First-principles data

1. C3NH5Br, sheet: rVV10 (remark: doubtful) direction-averaged hole mass mh (harmonic mean) 4.699 m_e
2. GeAsSe (space group Pnna), +1.5% (001) biaxial strain: rev-vdW-DF2 (remark: doubtful) direction-averaged hole mass mh (harmonic mean) 0.826 m_e
3. C5H6N4O (space group P2_1): rVV10 (remark: doubtful: the cell isn't fully relaxed) direction-averaged hole mass mh (harmonic mean) 7.468 m_e
4. SrMoS4 (space group I41/amd), +4.5% biaxial strain in the (001) plane, other dimensions held: vdW-DF-cx direction-averaged hole mass mh (harmonic mean) 2.232 m_e